Computed values

formula & theory & nearest-neighbour C_ads–Si_surf distance [Å] & nearest-neighbour C_ads–Co_surf distance [Å] & d_C–H of the adsorbed species [Å] & length of the longest C-N bond within the adsorbed species [Å] \\
\hline
CHNCH on Si-terminated CoSi$_2$(111) & rev-vdW-DF2 & 1.91 & 2.10 & 1.10 & 1.37 \\